Simulation summary

## CaGeP2S6 (Pc)
r²SCAN+rVV10 results
volume: 21.7 Å³ per atom

## MgTa₄H₆ (No. 166)
r²SCAN results
formation energy: -0.02 eV per atom